We ran RPBE//rev-vdW-DF2 on the reaction MoH2Cp2* → MoHCp2* + H* on Mo(321) precovered with 10.8 H per nm² (1.67 nm² cell) and found that its transition-state level on the energy profile, with the gas-phase reactant as zero is -0.23 eV and its change in apparent activation energy relative to the clean surface, both measured from the gas phase is 1.86 eV.